DFT results

Ni2Te4Br (R-3m, no. 166)
functional: r2SCAN+rVV10
interlayer sliding barrier: 6.18 meV/Å^2
sliding barrier ΔE_slide (larger value if there are two inequivalent gaps): 6.18 meV/Å^2